Crystal; System; Functional; Remark; Surface energy (mean of both faces, relative to the equally strained crystal) [J/m2]; Energy relative to the bulk monoclinic (P21/c) phase without strain [meV per cation]; Energy above the lowest structure found for this film [meV per cation]; Magnitude of the difference between its faces' vacuum levels [eV]
free-standing (010) slab of polar orthorhombic (Pca21) HfO₂ with 6 cation layers; polar axis along c, under -1.5% biaxial strain, clean surfaces; r2SCAN+rVV10; "not checked against measurements; it may have no barrier to the lower form; only metastable"; 2.44; 713.4; 153; 0.00